rhombohedral NaSbSe₂ (space group R3m, rhombohedral) was studied in r2SCAN, where its enthalpy of formation equals -0.70 eV per atom.